Computed values

At the r2SCAN+rVV10 level, the etch step Cl2(g) → Cl (on 1 Ge) + Cl (on 1 O) (Cl2 breaking its Cl-Cl bond) on pristine (110) facet of rutile-phase GeO₂ (periodic slab with a lateral area of 1.07 nm²) (remark: sensitive to the slab's thickness) shows a scissile Cl–Cl bond length in the transition-state geometry of 2.42 Å and a TS imaginary frequency (lower bound) of 225 cm⁻¹.
At the r2SCAN+rVV10 level, the etch step Cl2(g) → Cl (on a further Si) + Cl (on a further Si and its neighbour Si), with the surface's Si-Si parted (the first reaction of Cl2 near the C-Si dimer bond of (*Si)2(*SiCl)CCl; C in place of the reacting Si atom) on (2×1) Si(100) with one chlorine atom chemisorbed on each atom of the surface dimers (periodic slab with a lateral area of 1.18 nm²) shows a scissile Cl–Cl bond length in the transition-state geometry of 2.24 Å.